Calculated properties

| Compound | Symmetry | System | Theory | Result |
|---|---|---|---|---|
| monoclinic B4N2AsP | Pm, No. 6 | at 4.5 GPa | r2SCAN meta-GGA | lowest q = 0 optical phonon frequency ν_opt (minus sign if imaginary) 173.4 cm-1 |
| tetragonal RhV8 | I4/mmm, No. 139 | -1.2% uniaxial strain along [001] | DFT (PBEsol) | lowest q = 0 optical phonon frequency ν_opt (minus sign if imaginary) 149.7 cm-1 |
| trigonal ordered SnSSe0.5Te0.5 | P3m1, No. 156 | +1% uniaxial strain along [1-100], other dimensions held | r2SCAN+D3(BJ) | lowest q = 0 optical phonon frequency ν_opt (minus sign if imaginary) 22.45 cm-1 |
| InGa2AlO6 | R-3 | +1.5% biaxial strain in the (0001) plane | DFT (PBEsol) | lowest q = 0 optical phonon frequency ν_opt (minus sign if imaginary) 113.7 cm-1; mean high-frequency relative permittivity 4.195; directionally averaged long-wavelength refractive index 2.048; optical birefringence (extraordinary minus ordinary) -0.187 |
| hexagonal SnTi2 | P6_3/mmc, No. 194 | - | PET-OMat-S (machine-learned potential) | lowest q = 0 optical phonon frequency ν_opt (minus sign if imaginary) 48.38 cm-1 |
| rhombohedral SnSrSc2O6 | R3, No. 146 | on the lattice of Sc2CaSnO6 | r2SCAN meta-GGA | lowest q = 0 optical phonon frequency ν_opt (minus sign if imaginary) 125.7 cm-1; mean high-frequency relative permittivity 4.077; directionally averaged long-wavelength refractive index 2.019; optical birefringence (extraordinary minus ordinary) -0.059 |
| ZnCdO2 | P4/mmm | +2.4% uniaxial strain along [001] | MACE-MPA-0 (machine-learned potential) | lowest q = 0 optical phonon frequency ν_opt (minus sign if imaginary) -151.8 cm-1 |
| hexagonal titanium mononitride | P-62m, No. 189 | - | HISS | lowest q = 0 optical phonon frequency ν_opt (minus sign if imaginary) 173.5 cm-1 |
| Ba5In | P4/mmm | -1.2% biaxial strain in the (100) plane | DFT (PBEsol) | lowest q = 0 optical phonon frequency ν_opt (minus sign if imaginary) 24.49 cm-1 |
| orthorhombic ZnSrBaAs2 | Cmc2_1, No. 36 | - | r2SCAN meta-GGA | lowest q = 0 optical phonon frequency ν_opt (minus sign if imaginary) 60.16 cm-1 |
| rhombohedral Pb7S5Se2 | R3m, No. 160 | - | DFT (PBEsol) | lowest q = 0 optical phonon frequency ν_opt (minus sign if imaginary) 22.85 cm-1; mean high-frequency relative permittivity 10.78; directionally averaged long-wavelength refractive index 3.283 |
| CsNaHgSe2 | I-4m2 | - | WC | lowest q = 0 optical phonon frequency ν_opt (minus sign if imaginary) 43.14 cm-1 |
| Sn2STe | R-3m | - | PET-OMAD-S (machine-learned potential) | lowest q = 0 optical phonon frequency ν_opt (minus sign if imaginary) 15.64 cm-1 |
| Ru2Ni3Ag | P4/mmm | - | MACE-MPA-0 (machine-learned potential) | lowest q = 0 optical phonon frequency ν_opt (minus sign if imaginary) 80.61 cm-1 |
| rhombohedral SnPd5 | R32, No. 155 | - | DFT (PBEsol) | lowest q = 0 optical phonon frequency ν_opt (minus sign if imaginary) 75.65 cm-1 |
| tetragonal Al5NiHf | P4/mmm, No. 123 | - | PET-OMat-S (machine-learned potential) | lowest q = 0 optical phonon frequency ν_opt (minus sign if imaginary) 135.2 cm-1 |